Calculated properties

Task: estimate the hybrid DFT (HSE06) result for KNaLiAs (P63mc).
Answer: theoretical electronic band gap 0.63 eV

Q: What does hybrid DFT (HSE06) give for PdRe2O8 (C2/c)?
A: The theoretical electronic band gap is 3.10 eV.

Q: What does hybrid DFT (HSE06) give for BePd2S3 (I-4m2)?
A: The theoretical electronic band gap is 1.24 eV.

Q: What does DFT (r2SCAN) give for Ag2SiO3 (P21/c)?
A: The theoretical electronic band gap is 0.91 eV.

Q: What does DFT (PBEsol) give for Lu2Sc2Ag3Al (P-4m2, #115)?
A: The theoretical electronic band gap is 0.00 eV.

Task: estimate the r2SCANh result for NiGe2SiO7 (P1, #1).
Answer: theoretical electronic band gap 4.57 eV

Q: What does r2SCAN+rVV10 give for NaGaTe2 (P3m1, #156)?
A: The theoretical electronic band gap is 0.00 eV.

Task: estimate the DFT (r2SCAN) result for Hf2SiAsTe2 (P-4m2, #115).
Answer: theoretical electronic band gap 0.00 eV

Q: What does hybrid DFT (HSE06) give for Mg4B6O13 (I-43m)?
A: The theoretical electronic band gap is 6.76 eV.

Task: estimate the hybrid DFT (HSE06) result for ThMgAsN (P3m1, #156).
Answer: theoretical electronic band gap 1.91 eV

Task: estimate the r2SCAN+rVV10 result for TlSrSn2O6 (Fm-3m, #225).
Answer: theoretical electronic band gap 0.00 eV

Q: What does r2SCAN+U give for layered perovskite La2Ti2O7 (P2_1, #4)?
A: The theoretical electronic band gap is 3.43 eV.
In experiments on La2Ti2O7 (P21), the band gap is 3.8 eV (monoclinic perovskite).

Task: estimate the hybrid DFT (HSE06) result for Te5S (C2, #5).
Answer: theoretical electronic band gap 0.98 eV

Task: estimate the r2SCAN+rVV10 result for LaY3Rh3PtSbTe3 (Amm2, #38).
Answer: theoretical electronic band gap 0.56 eV

Task: estimate the hybrid DFT (HSE06) result for Zn3As2Se6 (I-43m, #217).
Answer: theoretical electronic band gap 2.61 eV

Task: estimate the DD-r2SCANH with spin-orbit coupling result for ZnAl2SnN4 (I-4, #82).
Answer: theoretical electronic band gap 3.57 eV